Simulation summary

Within r2SCAN+rVV10, ordered Mg0.8Zn0.2O in I4/m is found to have an atomic volume of 9.3 Å³/atom.
gamma-tellurium(IV) oxide was studied in MPB, on r2SCAN with the gap of HSE06, where its short-wavelength limit of anomalous group-velocity dispersion in a waveguide equals 713 nm.
Within DFT-r2SCAN, Sc6IrO12 in R-3 (remark: without LO-TO splitting) is found to have a maximum zone-center phonon frequency (no LO-TO splitting) of 757 1/cm.
a (102)-oriented ZnIn2SnP4 surface in I-42m was studied in r2SCAN+rVV10, where its valence band maximum below the vacuum level equals 5.37 eV.
Within r2SCAN+rVV10, the (001) surface of KAgSe in P4/nmm is found to have a surface energy γ of 0.24 J/m².
Within DFT-r2SCAN, ZrNi3Ge2 in C2/m is found to have an atomic volume of 13.8 Å³/atom.
Within r2SCAN+rVV10, Mg2HgS3 in Cmc21 is found to have a magnetization M of 0.00 μB/atom.
Ba3La4O9 in R3 was studied in r2SCAN, of the electrons alone, at long wavelengths, where its refractive index anisotropy (Δn) equals 0.013 and its index of refraction (n) equals 1.991.
a (10-10)-oriented V2PtC surface in P6_3/mmc was studied in DFT-r2SCAN, where its surface energy γ equals 2.32 J/m².
Within DFT-r2SCAN, BaTiOF4 in Pbcm is found to have a calculated Kane energy at the minimum direct band gap of 1.01 eV.
Within DFT-HSE06, RbErZnSe3 in Cmcm is found to have a κL along the highest-κL direction (BTE, HSE06, 300 K) of 1.93 W/(m K).
HgAu2SnTeS3 in Cm was studied in r2SCAN+rVV10, where its smallest zone-centre mode Grüneisen parameter γi (ω > 50 cm⁻¹) equals -0.45, its Grüneisen parameter γ of the highest Γ-point mode equals 0.36, its pressure slope dν/dP of the highest-wavenumber Raman band equals 3.80 cm⁻¹ per GPa, its frequency shift per unit pressure of the highest Gamma-point phonon equals 3.80 cm⁻¹ per GPa, its frequency of the highest optical mode at q = 0 neglecting LO–TO splitting equals 346 1/cm and its B (hydrostatic compression) equals 33 GPa.
ScTe4 in P4/mcc was studied in Boltzmann equation in r2SCAN+rVV10 (remark: without scattering by electrons; metallic, and in good metals electrons carry most of the heat; the lattice part leaves out scattering by electrons, so may be too high), where its r²SCAN Wiedemann-Franz electronic thermal conductivity κel at 300 K equals 8.70 W/(m K), its r2SCAN+rVV10 anisotropy ratio (max/min) of the lattice thermal conductivity at 300 K equals 1.28, its κ_lat along the lowest-conductivity axis (T = 300 K, r2SCAN+rVV10) equals 2.60 W/(m K) and its Tr(κL)/3 at 300 K from DFT (r2SCAN) and the Boltzmann transport equation equals 2.84 W/(m K).
Within DFT-r2SCAN, GdCu2 in Imma is found to have a magnetization M of 0.00 μB/atom.
Within DFT-PBEsol, β-Ga2O3 in C2/m (temperature: 300) is found to have a c-axis lattice thermal conductivity at 300 K (BTE, PBEsol) of 15.03 W/(m K). Experiment gives Ga2O3 (C2/m) a thermal conductivity of 21 W/(m K) (β).
Cu2MgSnTe4 in I-42m (temperature: 900, bands: hse06, carriers: electrons, doping: 19) was studied in strained cells' levels (r2SCAN, without spin-orbit coupling), where its CBM deformation potential E_def equals 3.4 eV.